CdCl₂ (R-3m, no. 166) / r2SCAN+rVV10 / percent change in lattice parameter a per 1% change in volume 0.14 / Δc/c (%) per 1% ΔV/V 0.72
Zn₃Se₂S (Cc, no. 9), conduction electrons / HSE06 + spin-orbit coupling / Seebeck coefficient at 900 K and a carrier concentration of 1e+18 cm⁻³ -402 μV K⁻¹ / Seebeck coefficient at 900 K and a carrier concentration of 1e+19 cm⁻³ -212 μV K⁻¹ / Seebeck coefficient at 900 K and a carrier concentration of 1e+20 cm⁻³ -73 μV K⁻¹
Ba₂GeTe₂Se₂ (P2₁/m, no. 11), holes in the valence band / r2SCAN + spin-orbit coupling (remark: The undoped crystal's own electrons and holes change the coefficient by 10 μV/K or more up to 10¹⁸ per cm³ at 900 K, and the second set's often at heavier doping and lower temperature too. Those values hang on the gap, and on giving electrons and holes the same relaxation time. r2SCAN usually makes a gap too narrow. HSE06 gives these bands a gap of 1.42 eV) / Seebeck coefficient at 600 K and a carrier concentration of 1e+18 cm⁻³ 523 μV K⁻¹ / Seebeck coefficient at 600 K and a carrier concentration of 1e+19 cm⁻³ 328 μV K⁻¹ / Seebeck coefficient at 600 K and a carrier concentration of 1e+20 cm⁻³ 153 μV K⁻¹ / Seebeck coefficient at 600 K and a carrier concentration of 1e+21 cm⁻³ 41 μV K⁻¹
AlBiBa₂S₅ (Cmc2₁, no. 36) / r2SCAN and r2SCAN+rVV10 / index of refraction for a-polarized light 2.528 / n (E ∥ b) 2.382 / nc 2.308